First-principles data

With rev-vdW-DF2, we obtain for an ordered monolayer of the thiol C12H10S (R-SH → RS* + ½ H2, R = biphenyl-4-yl) on bare Rh(111) (remark: this kind of calculation missed its lab check) a packing density with the lowest energy per molecule (out of 3.22, 4.02 and 4.6) of 3.22 molecules/nm².
Calculations on a free-standing 0.84 nm thick (110) film of ZrSi2 (space group Cmcm) (14 atomic layers, both faces Si-terminated and cut 0.37 Å above the next Si layer, 300 K, current along [1-10]) with PBEsol on rescaled r²SCAN geometries (remark: not checked against measurements) yield a ballistic conductance per width (Fermi level shifted by -0.2 eV) of 3.34 G₀/nm, a ballistic conductance per width (Fermi level shifted by -0.1 eV) of 3.38 G₀/nm, a ballistic conductance per width (Fermi level shifted by +0.1 eV) of 2.72 G₀/nm and a ballistic conductance per width (Fermi level shifted by +0.2 eV) of 2.14 G₀/nm.